Computed values

tetragonal ZrSiO4 (I41/amd) / DFT-HSE06 / computed minimum direct energy gap 6.79 eV
Rb2Pd3Se4 (Fmmm) / DFT-HSE06 / computed minimum direct energy gap 1.82 eV
BaZn(CO3)2 (P212121) / r²SCANh / computed minimum direct energy gap 6.01 eV / D_calc 4.13 g/cc / decomposition energy (negative if stable) 23 meV/atom
monoclinic K4As2O7 (C2/m) / DFT-PBE / computed minimum direct energy gap 3.28 eV
monoclinic AgHgVO4 (C2/c) / DFT-r2SCAN / computed minimum direct energy gap 1.78 eV
cubic BiRhS (P213) / DFT-HSE06 / computed minimum direct energy gap 1.31 eV
Cs2NaAcCl6 (Fm-3m) / DFT-HSE06 / computed minimum direct energy gap 6.47 eV
rhombohedral Nd2O3 (R-3c) / DFT-HSE06 (remark: 4f levels left out) / computed minimum direct energy gap 5.66 eV [measured: Nd2O3 (C-form, Ia-3): optical gap 4.0 eV (film, 298 K, UV absorption edge)]
rhombohedral FeIrF6 (R-3) / r²SCAN+U / computed minimum direct energy gap 1.28 eV
monoclinic Rb2Pb2S3 (C2/c) / DFT-HSE06 / computed minimum direct energy gap 2.54 eV
tetragonal CoBC4N4 (P42/mcm) / DFT-r2SCAN / computed minimum direct energy gap 1.47 eV
monoclinic NaWF4 (C2/c) / DFT-r2SCAN / computed minimum direct energy gap 1.62 eV
orthorhombic Tl2PtSe2 (Pbam) / DFT-HSE06 / computed minimum direct energy gap 1.22 eV
hexagonal Mn2O(CN2) (P-6m2) / DFT-r2SCAN / computed minimum direct energy gap 2.27 eV
Ag2WTe4 (I-42m) / DFT-HSE06 / computed minimum direct energy gap 1.22 eV
tetragonal PbF4 (P4/mbm), spin polarization neglected / DFT-r2SCAN / computed minimum direct energy gap 3.36 eV
tetragonal Li2Ag2TiS4 (I-42m) / DFT-HSE06 / computed minimum direct energy gap 2.72 eV / D_calc 3.51 g/cc / decomposition energy (negative if stable) -6 meV/atom
LiBaSb (P63/mmc) / HSEsol / computed minimum direct energy gap 1.35 eV / bandgap calculated with spin–orbit coupling (SOC) 0.95 eV / D_calc 4.76 g/cc / decomposition energy (negative if stable) -67 meV/atom
hexagonal LuBiF6 (P-6) / DFT-HSE06 / computed minimum direct energy gap 7.24 eV
triclinic (PHI3)(PO2I2) (P1) / DFT-HSE06 / computed minimum direct energy gap 2.59 eV
cubic CaSnF6 (Fm-3m) / DFT-HSE06 / computed minimum direct energy gap 8.10 eV / D_calc 3.00 g/cc / decomposition energy (negative if stable) -132 meV/atom
cubic CsK2Bi (Fm-3m) / DFT-HSE06 / computed minimum direct energy gap 1.07 eV
tetragonal CsCuZnSe2 (I4/m) / DFT-r2SCAN / computed minimum direct energy gap 0.38 eV
tetragonal CsK(ClO4)2 (I-4m2) / DFT-HSE06 / computed minimum direct energy gap 7.48 eV / D_calc 2.87 g/cc / decomposition energy (negative if stable) 82 meV/atom
orthorhombic K2SiN2 (Ibam) / DFT-HSE06 / computed minimum direct energy gap 3.52 eV
KMnF4 (C2/c) / DFT-r2SCAN / computed minimum direct energy gap 1.77 eV
K2SiO3 (Cmcm) / r²SCAN+rVV10 / computed minimum direct energy gap 4.60 eV
cubic NaNbF6 (Fm-3m) / DFT-HSE06 / computed minimum direct energy gap 7.78 eV / D_calc 2.56 g/cc / decomposition energy (negative if stable) -77 meV/atom
RbTlCa2F6 (Fm-3m) / DFT-r2SCAN / computed minimum direct energy gap 5.97 eV
cubic PoO2 (Fm-3m) / DFT-r2SCAN / computed minimum direct energy gap 3.38 eV